Computed values

Task: estimate the DFT-r2SCAN result for H-doped Zn₂SnO₄ (P₄₁₂₂) with 1.56% of the O sites substituted (7.7×10²⁰ cm⁻³) (periodic array of neutral dopants, site beside 3 Zn and 1 Sn, at the undoped r2SCAN lattice, a competing form, moved to the site beside 2 Zn and 2 Sn, site symmetry 1) (remark: not checked against measurements).
Answer: ΔE with respect to the energetically preferred structure of site symmetry 1 0.38 eV, average H nearest-neighbor distance 2.240 angstrom, shortest H nearest-neighbor distance 2.005 angstrom, max. H NN distance 2.542 angstrom and shift of H away from its nominal lattice site 0.24 angstrom